Calculated properties

Task: estimate the AM05 result for tetragonal Sr3HfRuO7 (I4mm, no. 107) (remark: doubtful: it includes the strain energy of another functional's geometry).
Answer: formation energy per atom -2.55 eV per atom

Task: estimate the PBE result for cubic Tl3TiF6 (Fm-3m, no. 225).
Answer: a-axis lattice constant 9.317 Å, ρ_calc 6.365 g/cc and average nearest-neighbor distance 2.296 Å